In$_6$Cu$_4$Y (I$\bar{4}$2m, no. 121); DFT (r2SCAN); shear modulus: 34.6 GPa; Young's modulus: 90.6 GPa; Poisson ratio: 0.31; density: 7.77 g/cm³; hydrostatic bulk modulus: 78.5 GPa; universal anisotropy index: 0.47
Ca3MgIn (Cmcm); DFT (r2SCAN); shear modulus: 18.6 GPa; Young's modulus: 45.5 GPa; Poisson ratio: 0.22; density: 2.70 g/cm³; hydrostatic bulk modulus: 27.5 GPa; universal anisotropy index: 2.0
Sn$_3$Pt$_{12}$Zr (P4/mmm, no. 123); DFT (r2SCAN); shear modulus: 71.2 GPa; Young's modulus: 193 GPa; Poisson ratio: 0.36; density: 17.7 g/cm³; hydrostatic bulk modulus: 224 GPa; universal anisotropy index: 0.28
Ir$_2$VScSb$_2$ (Pmn2$_1$, no. 31); DFT (r2SCAN); shear modulus: 66.5 GPa; Young's modulus: 175 GPa; Poisson ratio: 0.31; density: 10.2 g/cm³; hydrostatic bulk modulus: 157 GPa; universal anisotropy index: 0.03
U$_3$ScO$_{10}$ (P$\bar{1}$, no. 2); r²SCAN+U; shear modulus: 57.4 GPa; Young's modulus: 150 GPa; Poisson ratio: 0.31; density: 7.29 g/cm³; hydrostatic bulk modulus: 125 GPa; universal anisotropy index: 3.1
ZnMnY$_2$C (P4/mmm, no. 123); DFT (r2SCAN); shear modulus: 63.0 GPa; Young's modulus: 153 GPa; Poisson ratio: 0.21; density: 5.39 g/cm³; hydrostatic bulk modulus: 87.7 GPa; universal anisotropy index: 0.39
Ge$_5$Si$_{11}$ (P1, no. 1); DFT (r2SCAN); shear modulus: 65.3 GPa; Young's modulus: 158 GPa; Poisson ratio: 0.21; density: 3.34 g/cm³; hydrostatic bulk modulus: 89.2 GPa; universal anisotropy index: 0.25
PdNiTaTi (P4mm, no. 99); DFT (r2SCAN); shear modulus: 79.5 GPa; Young's modulus: 209 GPa; Poisson ratio: 0.32; density: 11 g/cm³; hydrostatic bulk modulus: 190 GPa; universal anisotropy index: 0.48
In$_3$Sc$_2$Y (P4/mmm, no. 123); DFT (r2SCAN); shear modulus: 21.9 GPa; Young's modulus: 59.3 GPa; Poisson ratio: 0.35; density: 6.12 g/cm³; hydrostatic bulk modulus: 67.8 GPa; universal anisotropy index: 19
K$_3$P$_6$N$_{11}$ (P4$_1$32, no. 213); DFT (r2SCAN); shear modulus: 56.8 GPa; Young's modulus: 132 GPa; Poisson ratio: 0.16; density: 2.69 g/cm³; hydrostatic bulk modulus: 63.9 GPa; universal anisotropy index: 0.03
RhFeCoO$_4$ (P4$_1$22, no. 91); r²SCAN+U; shear modulus: 57.4 GPa; Young's modulus: 156 GPa; Poisson ratio: 0.36; density: 6.14 g/cm³; hydrostatic bulk modulus: 192 GPa; universal anisotropy index: 0.18
SrLaMnO4 (I4mm); r²SCAN+U; shear modulus: 70.0 GPa; Young's modulus: 181 GPa; Poisson ratio: 0.30; density: 6.07 g/cm³; hydrostatic bulk modulus: 147 GPa; universal anisotropy index: 0.51